Calculated properties

With LAK on r²SCAN geometries, we obtain for InGaZnO4:Si (R3m) at a doping concentration of 7.7×10²⁰ cm⁻³ (6.25% of Ga replaced) (Ga/Zn layer-ordered crystal, periodic neutral dopants, pristine r2SCAN cell, no SOC) (remark: not checked against measurements) a band velocity at the Fermi surface normalized to the undoped band's (corrected for the dopant array's band folding) of 1, an unfolded spectral weight at the Fermi wave vector kF of 99 %, a Si character of the band at the Fermi surface of 0.5 % and a site-projected band weight at the Fermi surface (replaced atom, before doping) of 1.0 %.

With r2SCAN, we obtain for ZnO (space group P6_3mc) doped with 5.9×10²⁰ cm⁻³ of F replacing 1.39% of the O atoms (without spin-orbit coupling, periodic arrangement of neutral dopant atoms, undoped bulk r2SCAN cell dimensions) (remark: not checked against measurements) a band velocity at the Fermi surface normalized to the undoped band's (corrected for the dopant array's band folding) of 0.99, an unfolded spectral weight at the Fermi wave vector kF of 99 %, a F character of the band at the Fermi surface of 0.5 % and a site-projected band weight at the Fermi surface (replaced atom, before doping) of 0.8 %.

Calculations on GaAs (F-43m) with S on 6.25% of the As sites (1.4×10²¹ cm⁻³) (periodic array of neutral dopants, at the undoped r2SCAN lattice, no spin-orbit coupling) with r2SCAN (remark: not checked against measurements) yield a band velocity at the Fermi surface normalized to the undoped band's (corrected for the dopant array's band folding) of 0.95, an unfolded spectral weight at the Fermi wave vector kF of 84 %, a S character of the band at the Fermi surface of 6.2 % and a site-projected band weight at the Fermi surface (replaced atom, before doping) of 2.4 %.

With TASK on r²SCAN geometries, we obtain for InGaZnO4:Y (R3m) at a doping concentration of 7.7×10²⁰ cm⁻³ (6.25% of Ga replaced) (Ga/Zn layer-ordered crystal, periodic neutral dopants, pristine r2SCAN cell, no SOC) (remark: not checked against measurements) a CB group velocity divided by that of the pristine host, corrected for supercell folding and taken at the level one electron per impurity atom would reach of 0.99, an unfolded CB spectral weight at EF assuming 1 e⁻ per dopant of 97 %, an yttrium admixture in the conduction band at the level reached if each dopant gave one electron of 0.6 % and a contribution of the replaced host atom to the conduction band before doping, at the Fermi level for one electron per dopant of 1.1 %.

Calculations on β-Ga2O3 (space group C2/m) doped with 6.3×10²⁰ cm⁻³ Sn substituting for 1.67% of the Ga (ordered neutral dopants, site CN = 6 (O neighbors), undoped-host lattice (r2SCAN), site sym. m, w/o SOC) with TASK on r²SCAN geometries (remark: not checked against measurements) yield a band velocity at the Fermi surface normalized to the undoped band's (corrected for the dopant array's band folding) of 0.99, an unfolded spectral weight at the Fermi wave vector kF of 95 %, a Sn character of the band at the Fermi surface of 4.3 % and a site-projected band weight at the Fermi surface (replaced atom, before doping) of 0.9 %.

With HSE06 on r²SCAN geometries, we obtain for β-Ga2O3 (space group C2/m) doped with 1.6×10²¹ cm⁻³ W (4.17% substitution on the Ga sublattice) (ordered neutral dopants, site CN = 6 (O neighbors), undoped-host lattice (r2SCAN), site sym. m, w/o SOC) (remark: not checked against measurements) a CB group velocity divided by that of the pristine host, corrected for supercell folding and taken at the level one electron per impurity atom would reach of 0.99, an unfolded CB spectral weight at EF assuming 1 e⁻ per dopant of 97 %, a tungsten admixture in the conduction band at the level reached if each dopant gave one electron of 0.7 % and a contribution of the replaced host atom to the conduction band before doping, at the Fermi level for one electron per dopant of 2.1 %.

With HSE06 on r²SCAN geometries, we obtain for 0.781 at.% As-substituted Ge (Fd-3m, impurity density 3.4×10²⁰ cm⁻³) (neutral dopants in a periodic supercell, undoped r2SCAN lattice parameters, without SOC, CBM taken at L) (remark: not checked against measurements) a band velocity at the Fermi surface normalized to the undoped band's (corrected for the dopant array's band folding) of 1.02, an unfolded spectral weight at the Fermi wave vector kF of 96 %, an As character of the band at the Fermi surface of 5.2 % and a site-projected band weight at the Fermi surface (replaced atom, before doping) of 0.8 %.

With TASK on r²SCAN geometries, we obtain for rhombohedral InGaZnO4 (R3m) with Al substituting for 25% of the In (3.1×10²¹ dopants per cm³) (Ga/Zn layer-ordered crystal, periodic neutral dopants, pristine r2SCAN cell, no SOC) (remark: not checked against measurements) a CB group velocity divided by that of the pristine host, corrected for supercell folding and taken at the level one electron per impurity atom would reach of 0.95, an unfolded CB spectral weight at EF assuming 1 e⁻ per dopant of 95 %, an aluminum admixture in the conduction band at the level reached if each dopant gave one electron of 1.0 % and a contribution of the replaced host atom to the conduction band before doping, at the Fermi level for one electron per dopant of 5.8 %.

Calculations on SnO2 (P42/mnm) doped on the Sn site at an atomic ratio W/(W+Sn) of 6.25% (1.7×10²¹ cm⁻³) (without spin-orbit coupling, periodic arrangement of neutral dopant atoms, undoped bulk r2SCAN cell dimensions) with TASK on r²SCAN geometries (remark: not checked against measurements; dopant states pin the Fermi level, so the carrier count is an estimate) yield a band velocity relative to the undoped band's (corrected for the array's band folding, conduction band, at the level that 0.5 electrons per dopant would reach) of 0.97, a spectral weight kept by the unfolded band (conduction band, at the level that 0.5 electrons per dopant would reach) of 94 %, a share of the band on W (conduction band, at the level that 0.5 electrons per dopant would reach) of 1.3 % and a share of the band on the replaced atom before doping (conduction band, at the level that 0.5 electrons per dopant would reach) of 3.5 %.

With r2SCAN, we obtain for β-Ga2O3 (C2/m) with Hf on 2.5% of the Ga sites (9.5×10²⁰ cm⁻³) (periodic array of neutral dopants, site beside 6 O, at the undoped r2SCAN lattice, no spin-orbit coupling) (remark: not checked against measurements) a band velocity at the Fermi surface normalized to the undoped band's (corrected for the dopant array's band folding) of 0.98, an unfolded spectral weight at the Fermi wave vector kF of 98 %, a Hf character of the band at the Fermi surface of 0.8 % and a site-projected band weight at the Fermi surface (replaced atom, before doping) of 1.3 %.

With LAK on r²SCAN+rVV10 geometries, we obtain for 2H-phase MoS2 (P63/mmc) with 6.25% substitution of As for S (dopant density 2.3×10²¹ cm⁻³) (bulk layered material, ordered neutral dopants, lattice constants fixed at pristine r2SCAN+rVV10 values, SOC neglected) (remark: not checked against measurements; the band is ill-defined at some k-points; the mass is rough, as the band is strongly mixed) a band velocity at the Fermi surface normalized to the undoped band's (corrected for the dopant array's band folding) of 0.93.

Calculations on 0.463 at.% Sb-substituted Si (Fd-3m, impurity density 2.3×10²⁰ cm⁻³) (without spin-orbit coupling, periodic arrangement of neutral dopant atoms, undoped bulk r2SCAN cell dimensions) with LAK on r²SCAN geometries (remark: not checked against measurements) yield a band velocity at the Fermi surface normalized to the undoped band's (corrected for the dopant array's band folding) of 0.97, an unfolded spectral weight at the Fermi wave vector kF of 97 %, a Sb character of the band at the Fermi surface of 2.9 % and a site-projected band weight at the Fermi surface (replaced atom, before doping) of 0.5 %.

Calculations on InP (F-43m) with Se on 3.12% of the P sites (6.1×10²⁰ cm⁻³) (periodic array of neutral dopants, at the undoped r2SCAN+rVV10 lattice, no spin-orbit coupling) with TASK on r²SCAN geometries (remark: not checked against measurements) yield a band velocity at the Fermi surface normalized to the undoped band's (corrected for the dopant array's band folding) of 0.99, an unfolded spectral weight at the Fermi wave vector kF of 98 %, a Se character of the band at the Fermi surface of 1.8 % and a site-projected band weight at the Fermi surface (replaced atom, before doping) of 1.4 %.

Calculations on diamond (space group Fd-3m) doped with 0.781 at.% substitutional nitrogen on carbon sites (1.4×10²¹ atoms/cm³) (neutral impurities periodically arranged on sites of 3m symmetry, undoped crystal's r2SCAN cell dimensions, no spin-orbit interaction) with r2SCAN (remark: not checked against measurements) yield a CB group velocity divided by that of the pristine host, corrected for supercell folding and taken at the level one electron per impurity atom would reach of 0.98, an unfolded CB spectral weight at EF assuming 1 e⁻ per dopant of 76 %, a nitrogen admixture in the conduction band at the level reached if each dopant gave one electron of 3.0 % and a contribution of the replaced host atom to the conduction band before doping, at the Fermi level for one electron per dopant of 0.8 %.

With r²SCAN on r²SCAN+rVV10 geometries, we obtain for 2H-WS2 (P63/mmc) with a substitutional As_S density of 5.7×10²⁰ cm⁻³ (1.56% of the S sublattice) (bulk layered material, ordered neutral dopants, lattice constants fixed at pristine r2SCAN+rVV10 values, SOC neglected) (remark: not checked against measurements) a band velocity at the Fermi surface normalized to the undoped band's (corrected for the dopant array's band folding) of 0.96, an unfolded spectral weight at the Fermi wave vector kF of 88 %, an As character of the band at the Fermi surface of 3.0 % and a site-projected band weight at the Fermi surface (replaced atom, before doping) of 0.5 %.

Calculations on N-doped 3C-SiC (F-43m, 7.6×10²⁰ cm⁻³, 1.56% of C sites substituted) (without spin-orbit coupling, periodic arrangement of neutral dopant atoms, undoped bulk r2SCAN cell dimensions) with HSE06 on r²SCAN geometries (remark: not checked against measurements) yield a band velocity at the Fermi surface normalized to the undoped band's (corrected for the dopant array's band folding) of 1.01, an unfolded spectral weight at the Fermi wave vector kF of 97 %, a N character of the band at the Fermi surface of 1.3 % and a site-projected band weight at the Fermi surface (replaced atom, before doping) of 0.4 %.

With HSE06 on r²SCAN geometries, we obtain for 4H-SiC (space group P6₃mc) in which P replaces 2.08% of the Si atoms (1.0×10²¹ cm⁻³) (uncharged dopants in a regular array, each on a quasi-cubic site next to 4 carbon atoms, r2SCAN lattice as before doping, 3m symmetry at the dopant, SOC ignored) (remark: not checked against measurements; another form is close in energy, and other methods may prefer it) a band velocity at the Fermi surface normalized to the undoped band's (corrected for the dopant array's band folding) of 0.98, an unfolded spectral weight at the Fermi wave vector kF of 98 %, a P character of the band at the Fermi surface of 3.7 % and a site-projected band weight at the Fermi surface (replaced atom, before doping) of 1.3 %.

Calculations on heavily scandium-doped InAs (F-43m, 1.1×10²¹ dopant atoms/cm³ on 6.25% of the indium sites) (non-SOC calculation, ordered array of charge-neutral dopants, undoped r2SCAN+rVV10 cell parameters) with HSE06 on r²SCAN geometries (remark: not checked against measurements) yield a CB group velocity divided by that of the pristine host, corrected for supercell folding and taken at the level one electron per impurity atom would reach of 0.95, an unfolded CB spectral weight at EF assuming 1 e⁻ per dopant of 75 %, a scandium admixture in the conduction band at the level reached if each dopant gave one electron of 11 % and a contribution of the replaced host atom to the conduction band before doping, at the Fermi level for one electron per dopant of 3.3 %.

With TASK on r²SCAN geometries, we obtain for heavily carbon-doped SiGe (F-43m, 1.5×10²¹ dopant atoms/cm³ on 6.25% of the germanium sites) (ordered alloy, neutral dopants in a periodic supercell, undoped r2SCAN lattice parameters, without SOC) (remark: not checked against measurements) a CB group velocity divided by that of the pristine host, corrected for supercell folding and taken at the level one electron per impurity atom would reach of 0.96, an unfolded CB spectral weight at EF assuming 1 e⁻ per dopant of 86 %, a carbon admixture in the conduction band at the level reached if each dopant gave one electron of 2.9 % and a contribution of the replaced host atom to the conduction band before doping, at the Fermi level for one electron per dopant of 3.2 %.

Calculations on heavily tin-doped GaAs (F-43m, 1.4×10²¹ dopant atoms/cm³ on 6.25% of the gallium sites) (without spin-orbit coupling, periodic arrangement of neutral dopant atoms, undoped bulk r2SCAN cell dimensions) with TASK on r²SCAN geometries (remark: not checked against measurements; the mass is rough, as the band is strongly mixed) yield a band velocity at the Fermi surface normalized to the undoped band's (corrected for the dopant array's band folding) of 0.96.

With r2SCAN, we obtain for Ge:Ga (Fd-3m, 3.12 at.% substitutional, N_Ga = 1.4×10²¹ cm⁻³) (neutral dopants in a periodic supercell, undoped r2SCAN lattice parameters, without SOC, CBM taken at L) (remark: not checked against measurements) a band velocity at the Fermi surface normalized to the undoped band's (corrected for the dopant array's band folding) of 1.01, an unfolded spectral weight at the Fermi wave vector kF of 92 %, a Ga character of the band at the Fermi surface of 5.3 % and a site-projected band weight at the Fermi surface (replaced atom, before doping) of 3.1 %.

Calculations on β-Ga2O3 (C2/m) with Ge on 4.17% of the Ga sites (1.6×10²¹ cm⁻³) (periodic array of neutral dopants, site beside 4 O, at the undoped r2SCAN lattice, site symmetry m, no spin-orbit coupling) with LAK on r²SCAN geometries (remark: not checked against measurements; another form is close in energy, and other methods may prefer it) yield a band velocity at the Fermi surface normalized to the undoped band's (corrected for the dopant array's band folding) of 1, an unfolded spectral weight at the Fermi wave vector kF of 94 %, a Ge character of the band at the Fermi surface of 5.9 % and a site-projected band weight at the Fermi surface (replaced atom, before doping) of 2.1 %.

With HSE06 on r²SCAN geometries, we obtain for ZnO (P63mc) with Mg on 2.78% of the Zn sites (1.2×10²¹ cm⁻³) (periodic array of neutral dopants, at the undoped r2SCAN lattice, no spin-orbit coupling) (remark: not checked against measurements) a CB group velocity divided by that of the pristine host, corrected for supercell folding and taken at the level one electron per impurity atom would reach of 1, an unfolded CB spectral weight at EF assuming 1 e⁻ per dopant of 99 %, a magnesium admixture in the conduction band at the level reached if each dopant gave one electron of 0.4 % and a contribution of the replaced host atom to the conduction band before doping, at the Fermi level for one electron per dopant of 1.3 %.

Calculations on Sn-doped 3C-SiC (F-43m) with 6.25% of the Si sites substituted (3.0×10²¹ cm⁻³) (without spin-orbit coupling, periodic arrangement of neutral dopant atoms, undoped bulk r2SCAN cell dimensions) with TASK on r²SCAN geometries (remark: not checked against measurements) yield a CB group velocity divided by that of the pristine host, corrected for supercell folding and taken at the level one electron per impurity atom would reach of 0.99, an unfolded CB spectral weight at EF assuming 1 e⁻ per dopant of 97 %, a tin admixture in the conduction band at the level reached if each dopant gave one electron of 7.8 % and a contribution of the replaced host atom to the conduction band before doping, at the Fermi level for one electron per dopant of 4.7 %.